Calculated properties

compound, system, theory, remark, result
reaction AlCl2* + NiCl2* → AlCl3* + NiCl* on the Al-terminated Ni2Al3(10-11) surface, -, harmonic transition-state theory on r2SCAN+rVV10//rev-vdW-DF2, "the same calculation in rev-vdW-DF2 missed its lab check on barriers; the path may rise further; only an estimate, as no saddle converged", "log10 k_fwd (s⁻¹ per site, unit coverages) at 200 °C 5.5; log10 k_fwd (s⁻¹ per site, unit coverages) at 300 °C 6.7; log10 k_fwd (s⁻¹ per site, unit coverages) at 400 °C 7.5; log10 of the reverse rate coefficient in s⁻¹ per surface site at 300 °C, for unit coverages of the reacting species 4.1"
bare Co(0001), "surface Co atom (bonded to 9 Co, and to N and C of the adsorbate; 0.2 Å above the adsorbate-free surface's top heavy atom) beside the adsorbed product of the step NMe2* → MeN=CH2* + H* (earlier: NMe2 is adsorbed alone), coverage 1.19 per nm²", PBEsol ΔSCF on r2SCAN+rVV10 geometries, "its lab check passed, but had no case like this; its calibration, in a metal, may not carry over; the product may have lower forms; about the mean of a spin-split line", "Co 2p3/2 BE (vs. E_F, one-point calibration to experiment) 778.39 eV"